Simulation summary

| Compound | Case | Method | Remark | Result |
|---|---|---|---|---|
| amorphous phase of In-Ga-Zn-O with 1:2:1 cation stoichiometry | Ga atom (with a share of the trapped electrons; neighbours O at 1.89, 1.94, 1.95 and 2.07 Å; nearest metal In at 2.75 Å; 1.75 Å from the defect) at an O vacancy (charge 0; the missing O was bonded to 1 In and 2 Ga; nearest metals In at 1.6 Å, Ga at 1.7 Å, Ga at 2.1 Å, Ga at 3.5 Å and Ga at 3.7 Å) | HSE06 on r2SCAN geometries | such values missed their lab check; a learned potential made the glass | ⁷¹Ga quadrupole coupling constant (C_Q) 22.4 MHz; EFG asymmetry parameter η 0.15 |
| the reaction Hf(NH)* → HfN* + H* on Hf/N-terminated HfN(100) | - | r2SCAN+rVV10//rev-vdW-DF2 | this method puts whole depositions too far uphill; the program warned about an electronic state | reaction energy at infinite separation of the adsorbed species -0.17 eV |
| gaseous tris(ethylcyclopentadienyl)yttrium (Y(EtCp)3) | C atom (bonded to 3 C and Y; one of 3 alike), gas phase, single molecule | PBEsol ΔSCF on r2SCAN+rVV10 geometries | its lab check passed, but lacked some of these elements | C 1s BE (vs. E_vac, one-point calibration to experiment) 289.68 eV; shift in C 1s core ionisation energy relative to carbon attached to 4 H in CH4 gas -1.16 eV |
| the reaction cyclo[C(CC)CHCHC(CH)CHCH]* + O* → cyclo[C(C)CHCHC(CC)CHCH]* + OH* on Ru(0001) | - | rev-vdW-DF2 | this method missed its lab check | reaction barrier referenced to the separately adsorbed reactants 1.51 eV |